Simulation summary

## BaSrBi (100) (Imm2, orthorhombic), 10.3 Å film
GGA-PBEsol results
average nearest-neighbor distance ⟨dNN⟩: 3.424 angstrom
slab thickness between the outermost nuclei: 9.165 angstrom
separation of the closest pair of atoms: 3.242 angstrom

## Ti2Ga (10-10) (P63/mmc, hexagonal), 7.8 Å film
GGA-PBEsol results
average nearest-neighbor distance ⟨dNN⟩: 2.577 angstrom
slab thickness between the outermost nuclei: 6.472 angstrom
separation of the closest pair of atoms: 2.553 angstrom

## ThRh2Si2 (100) (I4/mmm, tetragonal), 6.1 Å film
r2SCAN meta-GGA results
average nearest-neighbor distance ⟨dNN⟩: 2.504 angstrom
slab thickness between the outermost nuclei: 4.264 angstrom
separation of the closest pair of atoms: 2.311 angstrom

## MgTe (F-43m), (110) surface, 11.5 Å film
GGA-PBE results
average nearest-neighbor distance ⟨dNN⟩: 2.771 angstrom
slab thickness between the outermost nuclei: 9.549 angstrom
separation of the closest pair of atoms: 2.740 angstrom

## HfWC, (11-20)-oriented slab, about 8 Å thick, with Ta for the outermost Hf
GGA-PBEsol results
average nearest-neighbor distance ⟨dNN⟩: 2.100 angstrom
vertical height h between the lowest and highest atoms: 6.141 angstrom
separation between a replacement atom and the closest atom in the rest of the thin film: 2.096 angstrom

## Na2Se3 (Cmc21), (110) surface, 17.3 Å film
GGA-PBEsol results
average nearest-neighbor distance ⟨dNN⟩: 2.652 angstrom
slab thickness between the outermost nuclei: 16.75 angstrom
separation of the closest pair of atoms: 2.384 angstrom

## CdZn4S4Te (R3m), (010) surface, 6.0 Å film
GGA-PBE results
average nearest-neighbor distance ⟨dNN⟩: 2.356 angstrom
slab thickness between the outermost nuclei: 4.878 angstrom
separation of the closest pair of atoms: 2.270 angstrom

## SnSSe (P-3m1), sheet, 1 layer
PBE+D3(BJ) results
average nearest-neighbor distance ⟨dNN⟩: 2.641 angstrom
vertical height h between the lowest and highest atoms: 3.085 angstrom
cell length a: 3.745 angstrom

## ordered Hf0.5Ti0.5O2 (010) (Pc, monoclinic), 4.7 Å film
GGA-PBEsol results
average nearest-neighbor distance ⟨dNN⟩: 1.854 angstrom
slab thickness between the outermost nuclei: 4.178 angstrom
separation of the closest pair of atoms: 1.813 angstrom

## rock-salt PbTe (110), 13.6 Å film
GGA-PBEsol results
average nearest-neighbor distance ⟨dNN⟩: 3.065 angstrom
slab thickness between the outermost nuclei: 11.66 angstrom
separation of the closest pair of atoms: 3.042 angstrom

## CdCl2 (R-3m, rhombohedral), free-standing 2D crystal, 2 layers
PBE+D3(BJ) results
average nearest-neighbor distance ⟨dNN⟩: 2.649 angstrom
vertical height h between the lowest and highest atoms: 8.812 angstrom
average spacing between neighboring layers: 5.902 angstrom

## Bi4InSbTe9 (Cm, monoclinic), free-standing 2D crystal, 1 layer
PBE+D3(BJ) results
average nearest-neighbor distance ⟨dNN⟩: 3.032 angstrom
vertical height h between the lowest and highest atoms: 7.528 angstrom
cell length a: 4.313 angstrom
b-axis lattice constant: 22.36 angstrom

## B1 CdSe (110), 9.9 Å film
GGA-PBEsol results
average nearest-neighbor distance ⟨dNN⟩: 2.726 angstrom
slab thickness between the outermost nuclei: 7.978 angstrom
separation of the closest pair of atoms: 2.683 angstrom

## θ-Al2O3 (001), 22.0 Å film
GGA-PBE results
average nearest-neighbor distance ⟨dNN⟩: 1.789 angstrom
slab thickness between the outermost nuclei: 20.93 angstrom
separation of the closest pair of atoms: 1.716 angstrom

## ordered W0.5Mo0.5Si2 (100) (C2/m, monoclinic), 3.9 Å film
DFT-LDA results
average nearest-neighbor distance ⟨dNN⟩: 2.480 angstrom
slab thickness between the outermost nuclei: 2.439 angstrom
separation of the closest pair of atoms: 2.439 angstrom

## PtSn4 (001) (Ccce, orthorhombic), 9.8 Å film
GGA-PBE results
average nearest-neighbor distance ⟨dNN⟩: 2.728 angstrom
slab thickness between the outermost nuclei: 8.809 angstrom
separation of the closest pair of atoms: 2.686 angstrom

## alpha-quartz SiO2 (0001), 7.3 Å film
GGA-PBE results
average nearest-neighbor distance ⟨dNN⟩: 1.601 angstrom
slab thickness between the outermost nuclei: 6.688 angstrom
separation of the closest pair of atoms: 1.532 angstrom

## CaGa (Cmcm), (100) surface, 7.9 Å film
GGA-PBEsol results
average nearest-neighbor distance ⟨dNN⟩: 2.826 angstrom
slab thickness between the outermost nuclei: 6.065 angstrom
separation of the closest pair of atoms: 2.560 angstrom

## TiSi (100) (Cmmm, orthorhombic), 3.6 Å film
GGA-PBEsol results
average nearest-neighbor distance ⟨dNN⟩: 2.661 angstrom
slab thickness between the outermost nuclei: 2.006 angstrom
separation of the closest pair of atoms: 2.661 angstrom

## TiVSi4 (001) (P2/c, monoclinic), 11.5 Å film
DFT-LDA results
average nearest-neighbor distance ⟨dNN⟩: 2.432 angstrom
slab thickness between the outermost nuclei: 10.45 angstrom
separation of the closest pair of atoms: 2.392 angstrom

## CsSrBr3 (100) (Pnma, orthorhombic), 8.4 Å film
GGA-PBEsol results
average nearest-neighbor distance ⟨dNN⟩: 3.034 angstrom
slab thickness between the outermost nuclei: 7.129 angstrom
separation of the closest pair of atoms: 2.873 angstrom

## InGaAlAs3, (11-20)-oriented slab, about 8 Å thick (on the ordered crystal's own axes), with P for the outermost As
DFT-LDA results
average nearest-neighbor distance ⟨dNN⟩: 2.426 angstrom
vertical height h between the lowest and highest atoms: 6.753 angstrom
separation between a replacement atom and the closest atom in the rest of the thin film: 2.332 angstrom

## rock-salt RbBr (Fm-3m), (110) surface, 9.7 Å film
GGA-PBEsol results
average nearest-neighbor distance ⟨dNN⟩: 3.327 angstrom
slab thickness between the outermost nuclei: 7.165 angstrom
separation of the closest pair of atoms: 3.317 angstrom

## CrMn3Te4 (P-3m1), (10-10) surface, 10.7 Å film
GGA-PBEsol results
remark: not the ground state
average nearest-neighbor distance ⟨dNN⟩: 2.733 angstrom
slab thickness between the outermost nuclei: 9.695 angstrom
separation of the closest pair of atoms: 2.678 angstrom